DFT results

[r2SCAN on r2SCAN+rVV10 geometries] bare Co(0001) surface, surface Co atom (bonded to 9 Co, and to Si and Cl of the adsorbate; 0.2 Å above the adsorbate-free surface's top heavy atom) beside reacted Si(nPr)Cl3 (split into C3H7ClSi (on Co) and 2 × Cl (on Co)), at a coverage of 1.19/nm² (remark: other products may be lower): ground-state partial charge on Co from Bader analysis = -0.01 e, net Bader charge of the core-ionized cobalt atom, core-hole charge included = -0.09 e, ground-state local spin moment of Co = 1.61 μ_B, on-site spin magnetic moment μ_s of Co (XPS final state, with core hole) = 0.36 μ_B
[r2SCAN on r2SCAN+rVV10 geometries] (111)-oriented CoSi2 with a bare surface ending in the atomic planes Si, Co, Si, surface Co atom (bonded to 7 Si, and to S of the adsorbate; 0.3 Å below the adsorbate-free surface's top heavy atom) beside intact adsorbed BuSH, at a coverage of 0.91/nm²: ground-state partial charge on Co from Bader analysis = -0.65 e, net Bader charge of the core-ionized cobalt atom, core-hole charge included = -0.45 e